Computed values

With r²SCAN, we obtain for a Ga atom (bonded to 4 O; 3.96 Å from the defect) at interstitial H (charge -1; as H on metal; nearest metals In at 1.8 Å, In at 2.8 Å, Ga at 3.0 Å, Zn at 3.2 Å and In at 3.3 Å) in amorphous InGaZnO4 with a low mass density of 5.24 g cm⁻³ (remark: not checked against measurements; a learned potential made the glass; usually not the lowest form at this charge; includes a lasting rearrangement of the glass; without the cell's charged background, about 0.2 eV higher per unit of positive charge; with the core hole its sign may differ) a ΔE_B(Ga 1s, initial state) with respect to the pristine-film Ga average of 0.02 eV and a change in the atom's initial-state Ga 1s binding energy on introducing the defect of -0.12 eV.

With r2SCAN+rVV10, we obtain for SiHCl3 on low-cristobalite SiO2(101) with OSiMe3 and OH densities of 2.4 and 2.4 per nm², respectively (molecularly adsorbed at 0.61 per nm²) (remark: one of several forms of this termination) an E_def(surface) of 0.02 eV, a deformation energy of the adsorbate of 0.00 eV, an interaction energy between the deformed adsorbate and the deformed surface of -0.40 eV, a change in nonlocal dispersion energy on adsorption of -0.31 eV, a change in zero-point vibrational energy on adsorption of 0.01 eV and a harmonic wavenumber of the highest-frequency adsorbate mode of 2317 cm-1.